Computed values

Q: What does a mean-field microkinetic model on optB88-vdW//rev-vdW-DF2 (worse than guessing on published processes) give for thermal ALD of Cu on Cu(111) from [Cu(iPrNC(CH3)NiPr)]2 and NH3, in that order (doses: 10 Pa for 2 s then 100 Pa for 10 s, with 5 s purges, iPr-amd: N,N'-diisopropylacetamidinate) (remark: this model missed its lab check; the precursor already loosens a ligand as it lands; the model has no sink for the precursor's carbon, so any that stays limits growth; unlimited, CVD-like growth from an endless supply of gas, with solid C favoured)?
A: The net growth per cycle of copper at a deposition temperature of 400 °C is 55000 atoms/nm².